Computed values

Q: What does PBEsol give for O at the Σ9 (114)[1-10] symmetric tilt grain boundary in fcc Ir (one solute atom per 1.25 nm²) (remark: the same calculation in r2SCAN missed its lab check)?
A: The segregation energy from a substitutional site in bulk Ir (negative if bound) (most stable site) is -1.55 eV.